{"compound": "Ag1 Br2 Rb1", "space_group": "P4/nmm, tetragonal", "method": "DFT-r2SCAN", "calculated minimum direct band gap [eV]": 2.746}
{"compound": "Ca1 Sr2", "space_group": "R-3m, rhombohedral", "method": "DFT-PBEsol", "density of states within about 0.2 eV of the Fermi energy [states/eV per atom]": 1.419, "avg. Fermi velocity v_F [10⁵ m/s]": 2.497, "orientationally averaged unscreened plasma frequency [eV]": 2.426, "ab-plane unscreened plasma frequency [eV]": 2.547, "Drude plasma frequency for light polarized along c [eV]": 2.164, "direction-averaged ρλ [10⁻¹⁶ Ω m²]": 24.65}
{"compound": "WC-type niobium nitride", "system": "-3% (10-10) biaxial strain, out-of-plane dimension fixed", "method": "DFT (LDA)", "calculated band-gap energy [eV]": 0.00, "expt.": "unstrained NbN (δ, cubic, Fm-3m): band gap = 0 eV (a metal, no gap)"}
{"compound": "Br2 Ca1 O4", "space_group": "Ccce, orthorhombic", "system": "lattice fixed to that of SrO4Br2", "method": "HSE06+D3", "average nearest-neighbor distance ⟨d_NN⟩ [Å]": 1.838, "⟨d_NN⟩ (Ca site, 8-fold coordination) [Å]": 2.561}